Simulation summary

r²SCAN+rVV10 gives Sr2Pd3Bi2 [C2/m, #12] a resistivity–mean free path product along the worst axis of 47.0 ×10⁻¹⁶ Ω m².
r²SCAN+rVV10 shifted to the HSE06 gap gives NaTl4Cl5 [C2/m, #12] a static index of refraction (electronic only) of 2.04, a high-frequency relative permittivity of 4.16, a refractive index at 589 nm of 2.12, a long-wavelength birefringence of 0.030, an optical birefringence at 589 nm of 0.030 and an Abbe's number of 17.